We ran r²SCAN+rVV10 on a neutral vacant In site (Va_{In}) in rhombohedral ZnInAsTe [R3m] (In-rich) and found that its formation energy is 3.84 eV.